DFT results

compound & case & theory & remark & result \\
\hline
(101) face of α-cristobalite (SiO2) bearing 4.9 single silanols (≡Si–OH) per square nanometre & reaction OH* + tBuOH → OtBu* + H2O (surface group's replacement), slab area 1.63 nm² per cell & RPBE//r2SCAN+rVV10 & not checked against measurements & reactant adsorption energy (negative if bound) -0.34 eV; ΔE_rxn (separated reactants → separated products) 0.25 eV; reaction energy ΔE at the best site sampled, with reactants and products at infinite separation 0.33 eV; energy of the adsorbed products relative to the separated reactants, prior to desorption 0.06 eV; desorption energy of the gas-phase product 0.20 eV \\
H-covered Ge(001)-2×1 & reaction Si3H8(g) + H* → Si2H5* + SiH4(g) (exchange with a surface group; the molecule's Si atom gives one of its own H atoms to the leaving group, and takes the surface's) at a surface Ge atom, 2.56 nm² cell & RPBE//r2SCAN+rVV10 & not checked against measurements & adsorption energy before reaction (negative if bound) 0.43 eV; ΔE_rxn from the separated reactants to the separated products -0.06 eV; ΔE_rxn from the separated reactants to the adsorbed products, prior to desorption 0.08 eV; desorption energy of the gaseous product -0.14 eV \\
hydroxylated wurtzite ZnO(0001) with 5.6 bridging OH/nm² & reaction OH* + NH3 → NH2* + H2O (surface group's replacement), periodic surface cell, 1.08 nm² & ωB97M-V//r2SCAN+rVV10 & not checked against measurements; the polar slab has an unscreened field & adsorption energy before reaction (negative if bound) -1.03 eV \\
GaN (10-10) surface, otherwise clean & reaction H2O(g) + Cl* → OH* + HCl(g) (exchange with a surface group; the molecule's H atom bonds to the surface group's Cl atom, and the rest of the molecule stays on the surface) at a surface Ga atom, N-H at a neighbouring site, 1.32 nm² periodic surface cell & ωB97M-V//r2SCAN+rVV10 & not checked against measurements & adsorption energy before reaction (negative if bound) -1.65 eV; ΔE_rxn from the separated reactants to the separated products 1.08 eV \\
bare monoclinic HfO2(-111) & ligand transfer O* + COCl2 → O-COCl* + Cl*, which hands Cl to a top Hf atom (originally bonded to 6 O), 1.31 nm² cell & HSE06-D3(BJ)//r2SCAN+rVV10 & not checked against measurements & adsorption energy before reaction (negative if bound) -0.87 eV; reaction energy referenced to the separated reactants -3.05 eV; reaction energy from the separated reactants to the product, at the best site found -3.21 eV \\
Si(100)-(2×1), with one H on each dimer atom & reaction Si-H* + SiH2(NEt2)2 → Si-NEt2* + SiH3(NEt2) (ligand's swap with surface hydrogen), 1.18 nm² cell & HSE06-D3(BJ)//r2SCAN+rVV10 with a ωB97M-V cluster correction & not checked against measurements & reactant adsorption energy (negative if bound) -0.75 eV; ΔE_rxn (separated reactants → separated products) 0.05 eV; energy of the adsorbed products relative to the separated reactants, prior to desorption -0.52 eV; desorption energy of the gas-phase product 0.57 eV \\
InF3 surface with (01-12) orientation & ligand transfer F* + Zn(CH3)2 → CH3* + ZnF(CH3), which hands CH3 to a top In atom (originally bonded to 6 F), 1.17 nm^2 surface supercell & r2SCAN+rVV10 & not checked against measurements & adsorption energy before reaction (negative if bound) -0.48 eV; ΔE_rxn (separated reactants → adsorbed products, before desorption) -1.39 eV; ΔE_r between separated reactants and separated products, surface in its lowest-lying structure found 0.51 eV \\
4H-SiC(000-1) fully terminated with H, one per surface C atom & etch step (*Si)3CH + OH(g) → (*Si)3C• + H2O(g) (OH• taking H), 0.98 nm^2 surface supercell & HSE06-D3(BJ)//r2SCAN+rVV10 with a ωB97M-V cluster correction & not checked against measurements; its electronic state is in doubt; on the hexagonally stacked one of this polytype's two terraces; the gas has taken charge in one state, which semilocal DFT tends to put too low & adsorption energy before reaction (negative if bound) -0.08 eV \\
otherwise bare InP(001)(2×4) mixed-dimer surface & reaction H2(g) + Cl* → H* + HCl(g) (exchange with a surface group; the molecule's H atom bonds to the surface group's Cl atom, and the rest of the molecule stays on the surface) at a surface In atom, P-H at a neighbouring site, 2.77 nm² periodic surface cell & RPBE//r2SCAN+rVV10 & not checked against measurements & adsorption energy before reaction (negative if bound) 0.03 eV; ΔE_rxn from the separated reactants to the separated products 1.10 eV; ΔE_rxn from the separated reactants to the adsorbed products, prior to desorption 1.03 eV; desorption energy of the gaseous product 0.07 eV \\
ZnF2 surface with (110) orientation & ligand transfer F* + AlCl2(CH3) → Cl* + AlFCl(CH3), which hands Cl to a top Zn atom (originally bonded to 5 F), 1.65 nm^2 surface supercell & ωB97M-V//r2SCAN+rVV10 & not checked against measurements & adsorption energy before reaction (negative if bound) -2.69 eV; ΔE_rxn (separated reactants → separated products) -0.53 eV \\
AlF3 (amorphous) & ligand transfer F* + AlH(CH3)2 → H* + AlF(CH3)2, which hands H to a top Al atom (originally bonded to 5 F), 1.39 nm^2 surface supercell & HSE06-D3(BJ)//r2SCAN+rVV10 & not checked against measurements; one site of one small amorphous model & adsorption energy before reaction (negative if bound) -1.92 eV; ΔE_rxn (separated reactants → separated products) -0.17 eV; ΔE_rxn (separated reactants → adsorbed products, before desorption) -1.42 eV; product desorption energy 1.26 eV \\
β-Si3N4(0001) with 6.0 F and 6.0 NH per nm² & ligand transfer F* + Hacac → acac* + HF, which hands acac to a top Si atom (originally bonded to 3 N and 1 F), 1.50 nm² cell & ωB97M-V//r2SCAN+rVV10 & not checked against measurements & adsorption energy before reaction (negative if bound) -0.58 eV; ΔE_rxn (separated reactants → separated products) 0.42 eV; ΔE_rxn (separated reactants → adsorbed products, before desorption) 0.22 eV; product desorption energy 0.19 eV \\
F-terminated α-Al2O3(0001) (10.2 F/nm²) & ligand transfer F* + NbCl5 → Cl* + NbFCl4, which hands Cl to a top Al atom (originally bonded to 2 O and 2 F), 1.37 nm^2 surface supercell & ωB97M-V//r2SCAN+rVV10 & not checked against measurements; the starting site has a lower form & adsorption energy before reaction (negative if bound) -1.41 eV; ΔE_rxn (separated reactants → separated products) -0.11 eV; ΔE_rxn (separated reactants → adsorbed products, before desorption) -1.42 eV; product desorption energy 1.31 eV \\
bare InAs(110) & reaction WF6 → WF5* + F* (dissociative adsorption), 1.57 nm² cell & RPBE//r2SCAN+rVV10 & not checked against measurements & adsorption energy before reaction (negative if bound) 0.50 eV; energy of reaction, from isolated reactants to product 0.68 eV \\
(100) crystal face of the δ form of ZnCl2 & ligand transfer Cl* + Hacac → acac* + HCl, which hands acac to a top Zn atom (originally bonded to 4 Cl), 1.82 nm^2 surface supercell & ωB97M-V//r2SCAN+rVV10 & not checked against measurements & adsorption energy before reaction (negative if bound) -0.81 eV; ΔE_rxn (separated reactants → adsorbed products, before desorption) 0.38 eV; ΔE_r between separated reactants and separated products, surface in its lowest-lying structure found 0.23 eV \\
bare Si0.5Ge0.5(001)-2×1 surface, epitaxially strained to silicon (−2.0%) & reaction BH3(g) → BH2* + H* (dissociative adsorption; BH2 goes to the Ge atom and H to the Si atom) at the two atoms of one dimer (bare Si and bare Ge), periodic surface cell, 2.36 nm² & rev-vdW-DF2//r2SCAN+rVV10 & not checked against measurements; one random arrangement of the alloy & adsorption energy before reaction (negative if bound) -1.50 eV \\